Within HSE06, the triclinic Yb2(C2O4)(HPO3)2·4H2O(010) surface (P-1, No. 2) (top layer H, then O, O, H, H and P, from the bulk band edges) is found to have an electron affinity of 3.63 eV.
the tetragonal Bi1 Hf2 In1 Pd2(001) surface (I-42d, No. 122) (top layer 2 Pd, then Hf2InBi, from the bulk band edges) was studied in HSE06, where its electron affinity equals 3.67 eV.
the triclinic Cd1 H1 K2 S4 Sb1(011) surface (P-1, No. 2) (top layer SH, then K, from the bulk band edges) was studied in r2SCAN+rVV10, where its electron affinity equals 2.07 eV.
The (1-10) surface of C22H18CuN10O14S4 (P-1) (ending in O over half a plane of O2N2H2, H, C2O and N, from the bulk band edges) was studied in HSE06, where its electron affinity equals 4.06 eV.
the triclinic Al1 Cu4 Ga3 Se8(112) surface (P1, No. 1) (top layer Cu2GaAlSe4, then Cu2Ga2Se4, from the bulk band edges) was studied in r²SCAN, where its electron affinity equals 4.38 eV.
Within r2SCAN+U, the monoclinic Ca3 Mo2 O7(100) surface (Cc, No. 9) (top layer O, then Ca, from the bulk band edges) is found to have an electron affinity of 1.60 eV.
Within HSE06, the tetragonal Ge2 Mn1 O7 Sr2(100) surface (P-42_1m, No. 113) (top layer O, then Sr, from the bulk band edges) is found to have an electron affinity of 3.05 eV.
the half-Heusler HfPdSn(110) surface (top layer HfPdSn, then HfPdSn, from the bulk band edges) was studied in r²SCAN, where its electron affinity equals 4.01 eV.